First-principles data

## amorphous InGaZnO4 of low density (5.24 g/cm³), In atom (neighbours O at 2.05, 2.07, 2.14, 2.16 and 2.20 Å; nearest metal Zn at 3.04 Å; 5.11 Å from the defect) at an O vacancy with one H 2.5 Å away (charge 0; as H on metal; the missing O was bonded to 1 Ga and 2 Zn; the metals nearest to the vacant site are Ga at 1.7 Å, Zn at 1.8 Å, Zn at 2.2 Å, Ga at 3.5 Å and Zn at 3.6 Å)
HSE06 on r2SCAN geometries results
remark: a learned potential made the glass; this form is never the stable one in HSE06
integrated s spin density within the atom's PAW sphere: 0.002 electrons
p-orbital spin population in the atom's PAW sphere: 0.002 electrons
d spin density integrated over the atom's PAW sphere: 0.001 electrons